Simulation summary

Sc4TiVNi6 [C2/m] was studied in DFT-HSE06 (remark: without LO-TO splitting), where its top optical phonon equals 279 cm⁻¹.